crystal; symmetry; system; theory; remark; result
CoMo2P; Amm2, #38; -; SevenNet-0 (machine-learned potential); doubtful: it relaxed to a cell whose proportions differ from the given one's by over 8%; heat of formation -0.37 eV atom⁻¹
AlCa3AsO3; P63/mmc, #194; -; DFT-LDA; -; direction-averaged hole mass mh (harmonic mean) 0.508 m_0
RuV2; P-3m1, #164; -; DFT (PBEsol); -; heat of formation -0.31 eV atom⁻¹
Sn2GeSi5; P-42m, #111; +4.5% uniaxial strain along [110]; r2SCAN meta-GGA; -; "strain energy per atom 17.95 meV/atom; uniaxial stress (+ tensile, − compressive) 5.240 GPa"
RbMgAsBr5Cl; P1; -; GW (G0W0@r²SCAN); -; calculated band gap 5.02 eV
Ba3SiO; Imma, #74; -; BEEF-vdW; doubtful: the gap is so narrow that the bands may be crossed or inverted; calculated minimum direct band gap 0.138 eV
Ga2LiKS4; I-4, #82; -; r2SCAN meta-GGA; -; "mass density 2.848 g/cm3; mean nearest-neighbour distance 2.414 Å; cell parameter a 6.425 Å; lattice parameter c 8.862 Å; mean bond length between the K site and its 4 nearest neighbours 2.988 Å"
GaLiSbH; P3m1, #156; -; DFT (PBEsol); -; "lowest optical-branch frequency at the BZ center (negative for an imaginary mode) -99.42 cm-1; orientationally averaged electronic relative permittivity εr,∞ 12.15; n_avg (long-wavelength limit, mean over directions) 3.485"